DFT results

compound, symmetry, functional, remark, result
orthorhombic BaRh3Ge2, "Imma, orthorhombic", r2SCAN meta-GGA, -, ρ 9.00 g cm⁻³; energy relative to competing phases -29 meV/atom; energy of cohesion 5.07 eV atom⁻¹; total DOS at the Fermi energy 0.31 per eV per atom
TcRh, P-6m2, r²SCAN+rVV10, -, magnetic moment 0.00 Bohr magnetons per atom
orthorhombic Rb2CdSiO4, "C2221, orthorhombic", r2SCAN meta-GGA, -, ρ 4.75 g cm⁻³; energy relative to competing phases -11 meV/atom; energy of cohesion 4.52 eV atom⁻¹
hexagonal KAu5, "P6/mmm, hexagonal", r2SCAN meta-GGA, -, E_form -0.25 eV atom⁻¹
GaAs with 2×10¹³ cm⁻³ Ge at +0.4% strain, -, effective-mass theory with HSE06 parameters and dopant level, the next with an even envelope, energy gap to the next level 17.2 meV
Nb3Rh, Pm-3n, r²SCAN+rVV10, -, ρ 9.36 g cm⁻³; energy relative to competing phases -26 meV/atom; energy of cohesion 6.85 eV atom⁻¹; total DOS at the Fermi energy 0.56 per eV per atom
LiYTe2, P-3m1, r²SCAN+rVV10, -, V/N 28.3 A^3/atom
Ac2PdAs2, R3m, r2SCAN meta-GGA, -, E_form -1.52 eV atom⁻¹